Simulation summary

When Pnma CaTiO3(010) on I41/a SrMoO4(001) is calculated with r2SCAN+rVV10 with HSE06 band edges, the hole barrier from CaTiO3 into SrMoO4 is 1.46 eV and the electron barrier from SrMoO4 into CaTiO3 is 0.207 eV.
We ran r2SCAN+rVV10 with HSE06 band edges on Mg2Si(110) on top of InSb(110) and found that its hole barrier from Mg2Si into InSb is -0.227 eV.
When P4/nmm BiOBr(001) on P4/nmm BiOCl(001) is calculated with r2SCAN+rVV10 with HSE06 band edges, the hole barrier from BiOBr into BiOCl is 0.375 eV and the electron barrier from BiOCl into BiOBr is -0.194 eV.
When BaTe(100) on top of Sr4P2O(001) is calculated with r2SCAN+rVV10 with HSE06 band edges, the hole barrier from BaTe into Sr4P2O is 0.155 eV and the electron barrier from Sr4P2O into BaTe is 0.293 eV.
We ran r2SCAN+rVV10 with HSE06 band edges on LiBr(110) on top of AlP(110), fit 2 and found that its hole barrier from LiBr into AlP is -2.14 eV and its electron barrier from AlP into LiBr is 1.73 eV.
We ran r2SCAN+rVV10 with HSE06 band edges on P-3m1 MgCl2(0001) on P-4m2 Si3Ge(112) [diamond structure (110)] and found that its hole barrier from MgCl2 into Si3Ge is -3.86 eV and its electron barrier from Si3Ge into MgCl2 is 2.31 eV.
We ran r2SCAN+rVV10 with HSE06 band edges on PbCl2(001) on top of BaSi2O5(100) and found that its hole barrier from PbCl2 into BaSi2O5 is 0.0465 eV and its electron barrier from BaSi2O5 into PbCl2 is -2.38 eV.
When R-3m RbPrSe2(10-14) on I-42d CuGaS2(101) is calculated with r2SCAN+rVV10 with HSE06 band edges (remark: 4f levels left out), the hole barrier from RbPrSe2 into CuGaS2 is -0.340 eV and the electron barrier from CuGaS2 into RbPrSe2 is -0.00888 eV.
We ran r2SCAN+rVV10 with HSE06 band edges on GaAs(110) on top of trigonal Si3N4(10-10) and found that its hole barrier from GaAs into Si3N4 is 1.89 eV and its electron barrier from Si3N4 into GaAs is -2.95 eV.
We ran r2SCAN+rVV10 with HSE06 band edges on KZnF3(110) on top of BaSnO3(110), fit 2 and found that its hole barrier from KZnF3 into BaSnO3 is -1.22 eV and its electron barrier from BaSnO3 into KZnF3 is 2.57 eV.
When Fm-3m CaTe(100) on I-42d AgInSe2(101) is calculated with r2SCAN+rVV10 with HSE06 band edges, the hole barrier from CaTe into AgInSe2 is 0.183 eV and the electron barrier from AgInSe2 into CaTe is 1.32 eV.
We ran r2SCAN+rVV10 with HSE06 band edges on TiO2(110) (P42/mnm) on top of BaZnF4(010) and found that its hole barrier from TiO2 into BaZnF4 is 1.68 eV and its electron barrier from BaZnF4 into TiO2 is -2.11 eV.
We ran r2SCAN+rVV10 with HSE06 band edges on AlInP2(100) [zincblende (110)] on top of ScAlO3(100) and found that its hole barrier from AlInP2 into ScAlO3 is 2.60 eV and its electron barrier from ScAlO3 into AlInP2 is -1.75 eV.
When PbTe(100) on top of SrGd2O4(001) is calculated with r2SCAN+rVV10 with HSE06 band edges (remark: 4f levels left out), the hole barrier from PbTe into SrGd2O4 is 2.14 eV and the electron barrier from SrGd2O4 into PbTe is -2.56 eV.
When CaF2(110) on top of PrOI(001) is calculated with r2SCAN+rVV10 with HSE06 band edges (remark: 4f levels left out), the hole barrier from CaF2 into PrOI is -2.23 eV and the electron barrier from PrOI into CaF2 is 2.94 eV.
We ran r2SCAN+rVV10 with HSE06 band edges on Nd2O3(0001) on top of CaMg2As2(0001) (remark: 4f levels left out) and found that its hole barrier from Nd2O3 into CaMg2As2 is -2.84 eV and its electron barrier from CaMg2As2 into Nd2O3 is 0.593 eV.